First-principles data

Crystal	Space group	System	Functional	Remark	Result
−1.5% biaxially strained clean GaN(10-10)	-	reaction Ga(CH3)3(g) → Ga(CH3)2* + CH3* (dissociative adsorption; Ga(CH3)2 goes to the N atom and CH3 to the Ga atom) at two bonded surface atoms (bare Ga and bare N), lateral cell area of 1.28 nm²	r2SCAN+rVV10	-	ZPE(adsorbed state before reaction) − ZPE(separated reactants) 0.05 eV; ΔZPE of reaction (separated reactants → product) 0.07 eV
amorphous Ga-Zn oxide (Ga:Zn = 1:1)	-	O atom (bonded to 2 Ga and 2 Zn; to 2 Ga and 1 Zn without the defect; 3.06 Å from the defect) at interstitial H (charge +1; as a hydroxyl; nearest metals Ga at 2.4 Å, Zn at 2.7 Å, Ga at 2.8 Å, Zn at 2.8 Å and Ga at 3.4 Å)	LAK on r2SCAN geometries	such values missed their lab check; a learned potential made the glass	C_Q(¹⁷O) 2.14 MHz
ferroelectric Pca2_1 Hf$_{0.5}$Zr$_{0.5}$O$_{2}$(001) film sandwiched between Ti-terminated TiN(111) electrodes under short-circuit conditions	-	8 cation planes thick, ordered alloy, rock-salt TiN strained to fit the film, abrupt single-domain model, polarization counted from cubic fluorite, with Zr in place of all the outermost cations at its top interface, polarized toward the top interface, at the interface that the polarization points away from	r2SCAN+rVV10	not checked against measurements	interplanar distance from the film's interfacial cation layer to the nearest electrode plane 2.77 Å; buckling of the first electrode layer 0.16 Å; areal Bader charge density of the nearer half of the electrode 6.05 e/nm²; average Bader charge of the film's outermost O atoms -1.40 e; z(outermost O) − z(outermost cations) in the film (z pointing outward) 1.67 Å
a-In-Sn-Zn-O (In:Sn:Zn = 3:1:2) containing an H_i defect	-	q = -1, O–H group with O–Zn = 1.97, 2.11 Å, O–In = 2.28 Å, H···O = 2.19 Å to the next O	r2SCAN	a learned potential made the glass; this method's wavenumbers just missed their lab check	harmonic vibrational frequency of the O-H stretch 3693 cm-1; O-H bond length 0.968 Å; q$_{Bader}$(H) 0.57 e
indium gallium oxide (amorphous, 1 In per 2 Ga)	-	O atom (bonded to 3 Ga; 3.30 Å from the defect) at an O vacancy holding one H (charge -1; as H on metal; the missing O was bonded to 3 In and 1 Ga; nearest metals Ga at 1.8 Å, In at 2.2 Å, In at 2.4 Å, In at 2.7 Å and Ga at 2.8 Å)	r2SCAN	not checked against measurements; a learned potential made the glass; metals trap two of the electrons, and in HSE06 such forms are almost never as stable as charge +1; includes a lasting rearrangement of the glass; without the cell's charged background, about 0.2 eV higher per unit of positive charge; with the core hole its sign may differ	initial-state oxygen 1s core-electron binding energy minus its mean value in the film without defects 0.57 eV; initial-state O 1s core-level binding energy shift relative to the same atom in the defect-free structure -0.25 eV
neutral In–As bond hydrolysis in In(OH)$_{2}$(H$_{2}$O)–AsH$_{2}$ (InAs cluster model) in water	-	in water alone, 1 additional explicit solvent water, hydrolytic cleavage	r2SCAN-D4/SMD//B3LYP-D4	this method missed its lab check; includes the metal's uptake of water; the metal may hold too few waters	ΔG of the reactant complex vs. separated reactants (25 °C) -10.3 kJ mol⁻¹; relative Gibbs energy of transition state 1 with respect to the separated reactants, 3 H transfers, at 25 °C 83.6 kJ mol⁻¹; Gibbs free energy of the intermediate (bond intact, no new ligand other than water on the metal) relative to the separated reactants at 25 °C 44.0 kJ mol⁻¹; Gibbs free energy of TS2 (In–As bond cleavage) relative to the separated reactants at 25 °C 57.2 kJ mol⁻¹
tetragonal lead titanate	P4mm	platinum-on-lead substitution	DD-RSH-CAM	a further charge may be stable; a charge may not be stable	highest stable charge state 4 e
gas-phase reaction Ta(CH$_{3}$)$_{3}$Cl$_{2}$ + N$_{2}$H$_{4}$ → Ta(NH$_{2}$NH)(CH$_{3}$)$_{3}$Cl + HCl	-	-	ωB97M-V//ωB97X-D3(BJ)	this method missed its lab check on transition metals' reaction enthalpies	H(products) − H(reactants) at 298 K 11.2 kJ mol⁻¹; ΔG$_{r}$ at 1 bar and 100 °C 22.5 kJ mol⁻¹; ΔG$_{r}$ at 1 bar and 200 °C 24.4 kJ mol⁻¹; ΔG$_{r}$ at 1 bar and 300 °C 25.9 kJ mol⁻¹; ΔG$_{r}$ at 1 bar and 400 °C 27.2 kJ mol⁻¹
substitutional Sb at a site 4.6 Å below the Mo(100) surface	-	-	rev-vdW-DF2	-	Sb z-coordinate relative to the top atoms of the clean slab (positive towards vacuum) -4.57 Å; Sb displacement from the ideal lattice site 0.03 Å; nearest-neighbor Sb–Mo distance 2.78 Å; Bader charge of the antimony atom -0.34 e; maximum atomic displacement d$_{max}$ in the host 0.09 Å
a free-standing (001) film of 6 cation layers cut from monoclinic (P21/c) HfO2	-	2×1 cell, bare, doped with 1 Ba for Hf and 1 O vacancy per 53 Å² cell, dopants in the outermost cation layer	one-shot HSE06 on r2SCAN+rVV10 orbitals and geometries	not checked against measurements; includes a lasting rearrangement of the host; the k-mesh can miss a band edge	ionisation energy I for the face near the dopant sites 6.32 eV; VBM depth below the far-side vacuum level 8.17 eV; surface electron affinity on the side of the slab closer to the dopants 1.82 eV; electron affinity χ on the far side of the film 3.66 eV; calculated bandgap energy (counting any surface states) 4.50 eV
indium zinc oxide (amorphous, 1 In per 2 Zn)	-	O atom (neighbours Zn at 1.99 Å (which has 4 O), In at 2.09 Å (6 O), In at 2.11 Å (5 O), In at 2.43 Å (6 O)), defect-free, melt-quenched sample 7, broadened by 1 eV, energy scale aligned to the experimental peak of ZnO	r2SCAN with half a core hole	not checked against measurements; a learned potential made the glass	X-ray absorption cross-section σ at O K-edge peak 1 of 3 0.77 Mb; oxygen K-edge photoabsorption cross section at peak 2 of 3 1.08 Mb; O K-edge absorption cross section at the 3rd of 3 peaks 0.48 Mb
gallium zinc oxide (amorphous, 1 Ga per 5 Zn)	-	O atom (bonded to 1 Ga and 3 Zn; 3.19 Å from the defect) at interstitial H (charge -1; as a hydroxyl; nearest metals Zn at 2.4 Å, Zn at 2.4 Å, Zn at 2.5 Å, Ga at 2.6 Å and Zn at 2.8 Å)	r2SCAN	such values missed their lab check; a learned potential made the glass; metals trap two of the electrons, and in HSE06 such forms are almost never as stable as charge +1; the sign means little, as η is near 1	C_Q(¹⁷O) 2.84 MHz; electric-field-gradient (EFG) asymmetry η 0.91